DFT results

1. V5Al in P4/mmm: PBEsol DOS near EF (about ±0.2 eV) 0.985 states/eV per atom, shear modulus (VRH average) 43.10 GPa, Hill Young's modulus EH 119.5 GPa, elastic tensor component C11 275.4 GPa, elastic tensor component C12 132.1 GPa, elastic tensor component C13 128.0 GPa
2. HfPtPdCu in I-4m2: PBEsol DOS near EF (about ±0.2 eV) 0.358 states/eV per atom, average Fermi velocity 5.578 10⁵ m/s, shear modulus (VRH average) 78.94 GPa, Hill Young's modulus EH 209.8 GPa, elastic tensor component C11 259.4 GPa, elastic tensor component C12 177.5 GPa